Al6 As3 Ga1 P4 in Imm2, orthorhombic, Si$_\text{P}$ (site 2 of 2), 1 in 8; HSE06; calculated largest energy gap near the Fermi level: 1.397 eV; calculated gap between the highest occupied and lowest unoccupied levels: 0.000 eV
Ag1 Cu1 Hg1 S4 Si1 in I$\bar{4}$, tetragonal; r2SCAN; calculated largest energy gap near the Fermi level: 0.616 eV; calculated gap between the highest occupied and lowest unoccupied levels: 0.616 eV